- Na2RbS6Sc3 (#8): PBEsol bulk modulus B0 52 GPa
- Mo7NbTa4 (#139): r2SCAN ΔEf -0.18 eV/atom
- CaAg2GaGe (I4mm): r2SCAN volume per atom 20.4 A^3/atom
- Ir6WZr (#187), on the lattice of TaWIr6: HSE06 density of states within about 0.2 eV of the Fermi energy 0.284 states/eV per atom
- Y2PtSi (Amm2): PET-OMAD-S (machine-learned potential) bulk modulus B0 93 GPa
- In2Mg6O (#123): PBEsol (remark: without LO-TO splitting) highest Γ-point phonon frequency 347 1/cm
- Be2HgS4Zn (#111), +0.5% biaxial strain in the (001) plane: PBEsol min. optical phonon freq. at Γ (imag. as negative) 64.91 1/cm, average high-frequency dielectric constant 6.597, polarization-averaged long-wavelength refractive index 2.568, Δn (ne − no) 0.053
- YSc4GaN6 (P-3m1): SCAN (remark: doubtful: it includes the strain energy of another functional's geometry) ΔEf -1.78 eV/atom
- Ag3As11 (#8), +2% biaxial strain in the (001) plane: HSE06 calculated bandgap energy 0.89 eV
- As4MgSn2Zn (#82), +2% biaxial strain in the (100) plane: r2SCAN min. optical phonon freq. at Γ (imag. as negative) 66.29 1/cm
- ThSi2-type YSi2 (I41/amd): PET-OMat-S (machine-learned potential) (remark: without LO-TO splitting) highest Γ-point phonon frequency 392 1/cm
- CaGe2Ru2Sr (#99): r2SCAN density of states within about 0.2 eV of the Fermi energy 0.323 states/eV per atom, isotropically averaged Drude plasma energy 1.725 eV, bare in-plane plasma frequency ωp,ab 2.023 eV, Drude plasma energy ħω_p along the c axis 0.859 eV, ρ × λ (directional average) 51.19 10⁻¹⁶ Ω m², in-plane ρ0 × λ (⊥ c) 38.37 10⁻¹⁶ Ω m²